Simulation summary

Nb_Hf–F_i in monoclinic hafnium dioxide (space group P2_1/c) (charge -2, spin 1, about C1 symmetry, nucleus: Nb with 7 O at 2.07 to 2.33 Å, part of the defect and with the most spin) was studied in HSE06 hybrid DFT (remark: transition-metal guests' couplings missed their lab check; much of the isotropic part may be the PAW potential's error; the PAW potential put a test molecule's isotropic part far off; the orbital term is left out, and may be large), where its isotropic ⁹³Nb hyperfine coupling a equals -236 MHz.
Within r2SCAN-D4/SMD//B3LYP-D4, the aqueous cleavage of the Si-Si bond of Si(SiH3)(OH)2-SiH3 (a cluster model of silicon) by F⁻ (2 further explicit waters, etchant at 1 mol/L, associative path) (remark: this method missed its lab check) is found to have a Gibbs energy barrier at 25 °C (largest rise from the reactants or any minimum reached first) of 35.0 kJ/mol and a log10 of the Eyring rate per bond in s⁻¹ (25 °C, 1 mol/L of etchant) of 6.7.
Within HSE06 on r2SCAN geometries, an O atom (bonded to 1 Ga and 3 Zn; 2.46 Å from the defect) at an O vacancy (charge +2; the missing O was bonded to 1 Ga and 2 Zn; nearest metals Zn at 1.8 Å, Ga at 1.9 Å, Zn at 2.2 Å, Ga at 3.1 Å and Zn at 3.4 Å) in amorphous Ga-Zn mixed oxide with a molar Ga-to-Zn ratio of 1:2 (remark: such values missed their lab check; a learned potential made the glass; includes a lasting rearrangement of the glass; the sign means little, as η is near 1) is found to have a quadrupole coupling C_Q of ¹⁷O of -1.93 MHz.
An ordered monolayer of the sulfonic acid C8H18O3S (R-SO3H → RSO3* + ½ H2, R = octyl) on pristine (111) facet of Ni (grafting density 4.81 molecules/nm², 1 per simulation cell) was studied in BEEF-vdW on rev-vdW-DF2 geometries (remark: not checked against measurements), where its reaction energy per molecule (from the uncoated surface and the gas, negative if favourable) equals -1.07 eV and its work function of the uncoated surface equals 5.27 eV.
the aqueous oxidation of the Si-Ge bond of Si(GeH3)(OH)2-GeH3 (a cluster model of SiGe) by H2O2 (no further explicit waters, etchant at 1 mol/L, one-step oxidation) was studied in ωB97M-V/SMD//B3LYP-D4 (remark: this method missed its lab check), where its electronic energy of the reactant complex relative to the separated reactants equals -23.2 kJ/mol, its electronic energy of the transition state relative to the separated reactants (Si-O forms, Ge-O forms, Si-Ge breaks, O-O breaks and H transfer) equals 89.4 kJ/mol and its electronic energy of the product complex relative to the separated reactants equals -508.4 kJ/mol.
Interstitial Ag in α-Al2O3 (space group R-3c) (net spin 0 μB at charge +1 and 1 μB at charge 0) was studied in HISS (remark: the same atoms are lower as another defect; one charge is never the lowest (negative U)), where its mass-weighted displacement ΔQ between the charge states (+1/0) equals 4.20 amu^½ Å and its largest displacement of an atom between the charge states (+1/0) equals 0.32 Å.
A Si atom (bonded to 3 C and Cl) of intact adsorbed SiMe3Cl on bare anatase TiO2(101) (coverage 0.86 per nm²) was studied in r2SCAN ΔSCF on r2SCAN+rVV10 geometries (remark: not checked against measurements; at best metastable, as a reacted form is lower), where its core-level Si 2p3/2 binding-energy shift (relative to Si bonded to 3 C and Cl in gaseous SiMe3Cl) equals -0.11 eV, its initial-state part of the Si 2p3/2 shift (relative to Si bonded to 3 C and Cl in gaseous SiMe3Cl) equals 0.94 eV and its final-state (screening) part of the Si 2p3/2 shift (relative to Si bonded to 3 C and Cl in gaseous SiMe3Cl) equals -1.05 eV.
A Hf atom (bonded to 6 O at 1.92 to 2.39 Å; 2.5 Å from the defect's centre; 6.1 Å into the amorphous HfO2 from the interface) at an O vacancy (charge +2; 4.2 Å into the amorphous HfO2 from the interface) in a stack of amorphous HfO2/monolayer MoS2 stack was studied in PBEsol ΔSCF on HSE06+D3(BJ) geometries (remark: atoms' shifts narrowly missed their lab check; one small model of the interface; the frozen core made Hf's shifts 21% too large in test molecules), where its core-level Hf 4f binding-energy shift (relative to the mean line inside the amorphous HfO2 without the defect) equals 0.40 eV, its initial-state part of the Hf 4f shift (relative to the mean line inside the amorphous HfO2 without the defect) equals 0.39 eV and its final-state (screening) part of the Hf 4f shift (relative to the mean line inside the amorphous HfO2 without the defect) equals 0.01 eV.
Within CCSD(T)//ωB97X-D3(BJ), gaseous Al(NEtMe)2 (name: bis(ethylmethylamido)aluminium) (remark: not checked against measurements) is found to have a vertical ionization energy of 7.07 eV, an adiabatic ionization energy of 5.73 eV, a vertical electron affinity of 0.78 eV, an adiabatic electron affinity of 1.24 eV and an anion vertical detachment energy of 1.57 eV.
the attack of OH⁻ on Si(OH)3-OSi(CH3)3 (a cluster representing a silylated oxide or low-κ dielectric film) that breaks the Si–O bond in water (explicit solvation by 3 further H2O, 1 mol dm⁻³ etchant, by an associative mechanism) was studied in B3LYP-D4/C-PCM (remark: this method missed its lab check), where its Gibbs energy rise at 25 °C (between the two points that set ωB97M-V's barrier) equals 69.9 kJ/mol.
Within DFT (PBEsol), zinc blende AlN with Si on 2.08% of the cation sites and C on 2.08% of the anion sites (stress-free, one quasi-random Al47SiCN47 cell) (remark: not checked against measurements) is found to have a lattice constant a of 4.377 Å.
Ca- and W-codoped o-HfO2 (Pca2₁), Ca at 3.12% and W at 3.12% of the cation sublattice (stress-free, one Hf30CaWO64 SQS, monodomain, 1 = long axis, 3 = polarization direction with fluorite as the nonpolar reference) was studied in DFT (PBEsol) (remark: not checked against measurements), where its piezoelectric constant d33 equals -1.9 pm/V, its piezoelectric constant d31 equals -3.8 pm/V, its piezoelectric constant d32 equals -1.7 pm/V, its piezoelectric constant d15 equals -2.9 pm/V, its piezoelectric constant d24 equals 7.8 pm/V and its piezoelectric constant d33,f of a clamped film (along c) equals -3.64 pm/V.
Within DD-r2SCAN, N_O–H_i in rhombohedral lanthanum aluminum oxide (space group R-3c) (lowest formation energy configuration for each q) (remark: rough, as the host's stress is far from linear; the pair may not be bound; not checked against measurements) is found to have a relaxation volume (charge -2, Fermi level at the valence band top) of 9.8 Å³, a relaxation volume (charge -2, Fermi level at the conduction band bottom) of 12.5 Å³, a slope of the formation energy with tensile biaxial strain in the (001) plane (charge -2, Fermi level at the valence band top) of -118 meV/%, a slope of the formation energy with tensile strain under uniaxial stress along [100] (charge -2, Fermi level at the valence band top, minimum over orientations) of -118 meV/% and a slope of the formation energy with tensile strain under uniaxial stress along [100] (charge -2, Fermi level at the valence band top, maximum over orientations) of 30 meV/%.
one sulfur atom incorporated substitutionally on the silicon sublattice of TiSi2 (C54 phase) 2.8 Å below the Si/Ti-terminated (131) surface (indexed with a < b < c) was studied in r2SCAN+rVV10 on rescaled rev-vdW-DF2 geometries (remark: the same calculation in rev-vdW-DF2 missed its lab check on pure metals), where its substitution energy (S taken from gaseous H2S minus H2, Si returned to solid Si) equals -0.20 eV and its segregation energy (from the like site 4.6 Å deep, negative if this site is favored) equals 0.05 eV.
O_N–Vac_N in beta-silicon nitride (on N bonded to 3 Si at 1.73 Å on average and N bonded to 3 Si at 1.74 Å on average, magnetization 0 μB per cell at charge 0 and 1 μB per cell at charge -1, not the lowest-energy form at charge -1) was studied in HSE06 hybrid DFT (remark: such energies were too low in their lab check), where its vertical emission energy if radiative (electron capture at charge 0) equals 0.36 eV, its vertical photoionization energy (electron release from charge -1) equals 2.26 eV, its vertical emission energy if radiative (hole capture at charge -1) equals 3.50 eV and its vertical photoionization energy (hole release from charge 0) equals 5.41 eV.
Within HSE06 hybrid DFT, Ca_Al–Ca_Al in wurtzite aluminum nitride (space group P6_3mc) (charge +1, spin 3/2, about C1 symmetry, nucleus: Al with 4 N at 1.85 to 1.90 Å, 3.54 Å from the atom with the most spin) (remark: the ground state is unsure; the sign means little, as η is near 1) is found to have a quadrupole coupling eQVzz/h of ²⁷Al of 6.42 MHz and a field-gradient asymmetry η of 0.90.
Within HSE06 on r2SCAN geometries, an O atom (bonded to 1 In and 3 Zn; 3.11 Å from the defect) at interstitial H (charge -1; as H on metal; nearest metals Zn at 1.6 Å, Zn at 1.7 Å, In at 3.1 Å, In at 3.4 Å and Zn at 3.4 Å) in In-Ga-Zn oxide (amorphous, 5:1:6 metal atomic ratio) (remark: such values missed their lab check; a learned potential made the glass; usually not the lowest form at this charge; includes a lasting rearrangement of the glass) is found to have a quadrupole coupling C_Q of ¹⁷O of -1.13 MHz.
hafnium in place of an ruthenium atom in amorphous Ru80P20 (average over sites) was studied in r2SCAN meta-GGA (remark: not checked against measurements; a learned potential made the glass; other atoms move most in some hops; some hops end in hardly any well; sites were chosen for an easy hop of the host's atom), where its barrier to hop into a neighbouring Ru vacancy equals 0.55 eV.
Within r2SCAN+rVV10 on rev-vdW-DF2 geometries, an ordered monolayer of the carboxylic acid C5H10O2 (R-COOH → RCOO* + ½ H2, R = butyl) on pristine (0001) facet of Ti (grafting density 3.85 molecules/nm², 2 per simulation cell) (remark: not checked against measurements; r2SCAN+rVV10's magnetism here may be an artefact; a carboxylate has bent over, and binds through its carbon too; without spin, though the layer may be magnetic) is found to have a reaction energy per molecule (from the uncoated surface and the gas, negative if favourable) of -5.65 eV.
Within r2SCAN meta-GGA, Be_Ga–Ga_As in zinc blende gallium(III) arsenide (space group F-43m) (charge -1, C3v symmetry, local vibrational mode: the highest of 2, 2-fold degenerate) is found to have a share of the mode's kinetic energy (on the defect's Be) of 0.93, a share of the mode's kinetic energy (on an As 2.21 Å from the defect's Be, the highest in share of 3 such) of 0.02, a share of the mode's kinetic energy (on an As 2.21 Å from the defect's Be, the 2nd highest in share of 3 such) of 0.02 and a share of the mode's kinetic energy (on an As 2.21 Å from the defect's Be, the 3rd highest in share of 3 such) of 0.02.
Within LAK with a full core hole on r2SCAN geometries, an O atom (neighbours Ga at 1.84 Å (which has 4 O), Zn at 1.91 Å (3 O), Zn at 1.99 Å (4 O); 3.03 Å from the defect) at an O vacancy (charge +2; the missing O was bonded to 1 Ga and 3 Zn; nearest metals Zn at 2.3 Å, Zn at 2.4 Å, Zn at 2.5 Å, Ga at 3.1 Å and Zn at 3.4 Å) in amorphous Ga-Zn mixed oxide with a molar Ga-to-Zn ratio of 1:5 (spectral broadening 1 eV, measured ZnO peak used as the energy calibration standard) (remark: not checked against measurements; a learned potential made the glass; includes a lasting rearrangement of the glass) is found to have a peak cross-section of the O K-edge absorption (1st of 2 peaks) of 1.07 Mb and a peak cross-section of the O K-edge absorption (2nd of 2 peaks) of 0.46 Mb.
vacant O site near the junction of GeO2 with the (110) surface of Ge (distance to interface 1 = 5.2 Å, in a-GeO2, Ge coordination number 2) was studied in TASK (remark: one site in one model; one charge is only metastable; the same calculation in HSE06 missed its lab check), where its transition level above valence band of Ge (+2/+1) equals -0.79 eV, its transition level above valence band of Ge (+2/0) equals -1.41 eV and its transition level above valence band of Ge (+1/0) equals -2.04 eV.
gaseous GeI4 was studied in ωB97X-D3(BJ), where its dipole moment equals 0.00 D.
A Ga atom (with a share of the trapped electrons; neighbours O at 1.94, 1.94 and 2.08 Å; nearest metal Ga at 2.37 Å; 0.96 Å from the defect) at an O vacancy (charge 0; the missing O was bonded to 2 Ga and 1 Zn; nearest metals Ga at 1.0 Å, Ga at 2.0 Å, Zn at 2.4 Å, Zn at 3.1 Å and Zn at 3.6 Å) in amorphous In-Ga-Zn oxide (In:Ga:Zn = 1:3:6) was studied in r2SCAN ΔSCF (remark: not checked against measurements; a learned potential made the glass), where its core-level Ga 2p binding-energy shift (relative to its element's mean in the defect-free film) equals 0.11 eV.